First-principles data

According to hybrid DFT (HSE06), Hf-on-In substitutional defect near the amorphous HfO$_{2}$/amorphous In$_{3}$GaZn$_{2}$O$_{8}$ heterointerface (z = 6.6 Å into a-In$_{3}$GaZn$_{2}$O$_{8}$ (z = 0 at interface 1), bonding neighbors: 6 O) (remark: one site in one model; shallow levels aren't counted) has a stable charge state across the a-In$_{3}$GaZn$_{2}$O$_{8}$ band gap of 1 e. According to hybrid DFT (HSE06), In-on-Al substitutional defect near the amorphous Al$_{2}$O$_{3}$/amorphous In$_{3}$GaZn$_{2}$O$_{8}$ heterointerface (z = 2.3 Å into a-Al$_{2}$O$_{3}$ (z = 0 at interface 1), bonding neighbors: 4 O) (remark: one site in one model; shallow levels aren't counted) has a stable charge state across the a-In$_{3}$GaZn$_{2}$O$_{8}$ band gap of 0.00 e.